DFT (LDA) gives HfO2:Ce (Pca2₁, Ce on 3.12% of cation sites) (stress-free, one quasi-random Hf31CeO64 cell) an a lattice parameter of 5.191 Å, a b-axis lattice parameter of 4.992 Å and a c-axis lattice constant of 5.012 Å.
DFT-PBEsol gives Li and Hf co-doped wurtzite GaN (12.5% and 25% of cation sites, respectively) (stress-free, one quasi-random Ga30Hf12Li6N48 cell) (remark: not checked against measurements) an a lattice parameter of 3.319 Å and a c-axis lattice constant of 5.115 Å.
DFT-r2SCAN predicts that w-AlN:Gd with Gd at 16.7% of cation sites ((0001) film at +1% biaxial strain, one quasi-random Al40Gd8N48 cell) (remark: not checked against measurements) has an a lattice parameter of 3.265 Å and a c-axis lattice constant of 5.076 Å.
DFT-PBEsol gives rock-salt AlN doped with 20.8 at.% B (cation basis) (stress-free, one quasi-random Al38B10N48 cell) (remark: not checked against measurements) an a lattice parameter of 4.058 Å.
DFT-PBEsol gives Ca2N (R-3m) (remark: without dispersion, so weakly bound layers or chains may lie too far apart) an a (hexagonal axes) of 3.558 Å and a hexagonal lattice constant c of 19.042 Å.
DFT-PBEsol predicts that Ge (Fd-3m, #227) (under a constant hydrostatic pressure of 4 GPa) has a unit-cell parameter a of 5.577 Å.
r2SCAN+rVV10 predicts that Pca2₁ ZrO2 with 6.25% La on cation sites, compensated by vacancies on 1.56% of O sites ((111) film at +1% biaxial strain, one quasi-random Zr30La2O63 cell) (remark: not checked against measurements) has an a lattice parameter of 5.320 Å, a b-axis lattice parameter of 5.107 Å and a c-axis lattice constant of 5.147 Å.
DFT-HSE06 gives w-AlN:Gd with Gd at 16.7% of cation sites (stress-free, one quasi-random Al40Gd8N48 cell) (remark: not checked against measurements) an a lattice parameter of 3.231 Å and a c-axis lattice constant of 5.101 Å.
r2SCAN+rVV10 gives perovskite-type BaTiO3 in which zirconium replaces 4 of the titanium atoms in 8 formula units (one quasi-random cell, stress-free, space group Cc, pseudocubic axes a ≤ b ≤ c) (remark: not checked against measurements) a unit cell parameter a of 4.103 Å, a unit cell parameter b of 4.108 Å, a c lattice parameter of 4.108 Å, a V/Z of 69.22 Å3, a mean metal–anion–metal bridging angle between octahedra of 175.4 ° and a maximum deviation from 90° of the angles between lattice vectors of 0.1 °.
r2SCAN+rVV10 predicts that wurtzite Al0.67Sc0.33N with B on 8.33% of the cation sites ((0001) film at -2% biaxial strain, one quasi-random Al28Sc16B4N48 cell) (remark: not checked against measurements) has an a lattice parameter of 3.180 Å and a c-axis lattice constant of 5.040 Å.
DFT-r2SCAN predicts that Hf0.5Zr0.5O2:Ce (Pca2₁, Ce on 6.25% of cation sites) ((111) film at -1% biaxial strain, one quasi-random Hf15Zr15Ce2O64 cell) (remark: not checked against measurements) has an a lattice parameter of 5.256 Å, a b-axis lattice parameter of 5.066 Å and a c-axis lattice constant of 5.095 Å.
DFT-PBEsol predicts that Sr and Ti co-doped wurtzite GaN (8.33% and 8.33% of cation sites, respectively) (stress-free, one quasi-random Ga40Sr4Ti4N48 cell) (remark: not checked against measurements) has an a lattice parameter of 3.256 Å and a c-axis lattice constant of 5.241 Å.